Calculated properties

With GGA-PBEsol, we obtain for K3NbO8 (space group I-42m, tetragonal) an a of 6.792 Å, a c lattice constant of 7.768 Å, a ρ of 3.134 g/cm^3, a mean nearest-neighbour distance of 1.832 Å, a minimum first-shell distance around O of 1.488 Å and a maximum first-shell bond length around oxygen of 1.488 Å. Measurements on it find a = 6.79, c = 7.88 Å (K3CrO8 type).